Computed values

DD-PBE0 on HSE06 geometries gives a S–S defect pair (S<sub>C</sub>–S<sub>C</sub>) in diamond (carbon) (charge +1, spin 1/2, about C2h symmetry, nucleus: S with 3 C at 1.67 to 1.73 Å and 1 S at 1.70 Å, part of the defect and with the most spin, mean of 2 alike) (remark: the isotropic part lacks core polarization) an isotropic ³³S hyperfine coupling a of -9.68 MHz and an axial ³³S hyperfine coupling b (A∥ = a + 2b) of 7.98 MHz.

DD-PBE0 on HSE06 geometries gives a H–S defect pair (H<sub>i</sub>–S<sub>O</sub>) in alpha-quartz silica [P3<sub>2</sub>21] (charge 0, spin 1/2, about C1 symmetry, nucleus: S with 2 Si at 2.08 to 2.09 Å and 1 H at 2.21 Å, part of the defect, 2.21 Å from the atom with the most spin) (remark: this charge is never the stable one; the isotropic part lacks core polarization) an isotropic ³³S hyperfine coupling a of 30.2 MHz and an axial ³³S hyperfine coupling b (A∥ = a + 2b) of 15.6 MHz.

PBEsol on HSE06 geometries predicts that a S–In defect pair (S<sub>O</sub>–In<sub>Hf</sub>) in monoclinic hafnia (charge 0, spin 1/2, on the O site with 3 Hf at a mean 2.08 Å, about C1 symmetry, nucleus: S with 1 In at 2.36 Å, 2 O at 2.36 to 2.62 Å and 3 Hf at 2.46 to 2.84 Å, part of the defect and with the most spin) (remark: this charge is never the stable one; the isotropic part lacks core polarization) has an isotropic ³³S hyperfine coupling a of 35.0 MHz and an axial ³³S hyperfine coupling b (A∥ = a + 2b) of 46.0 MHz.

HSE06 gives a S–N defect pair (S<sub>O</sub>–N<sub>O</sub>) in beta-gallium(III) oxide (charge 0, spin 1/2, on the O site with 3 Ga at a mean 1.91 Å and the O site with 3 Ga at a mean 1.87 Å, about C1 symmetry, nucleus: S with 3 Ga at 2.19 to 2.28 Å, part of the defect, 3.21 Å from the atom with the most spin) (remark: this charge is never the stable one; the isotropic part lacks core polarization) an isotropic ³³S hyperfine coupling a of 0.09 MHz and an axial ³³S hyperfine coupling b (A∥ = a + 2b) of 3.06 MHz.

r2SCAN on HSE06 geometries predicts that a S–O defect pair (S<sub>N</sub>–O<sub>N</sub>) in c-boron nitride (charge +1, spin 1/2, about Cs symmetry, nucleus: S with 4 B at 1.70 to 1.79 Å, part of the defect, 1.7 Å from the atom with the most spin) (remark: this charge is never the stable one; the isotropic part lacks core polarization) has an isotropic ³³S hyperfine coupling a of -15.4 MHz and an axial ³³S hyperfine coupling b (A∥ = a + 2b) of -0.98 MHz.